{"formula": "Na2LuBiTe4", "sg": "P2/m", "case": "element: Na, temperature: 700, vacancies: 2", "xc": "PET-MAD, by classical dynamics", "remark": "an upper limit", "log₁₀ Dtr of Na (or upper bound) at 700 K for a vacancy fraction of 2% on its sublattice (universal-potential MD) [cm²/s]": -8.17, "base-10 logarithm of the sodium ion conductivity (or its upper limit) at 700 K with 2% vacancies on the sodium sublattice from molecular dynamics using a universal machine-learning potential [S/cm]": -3.88}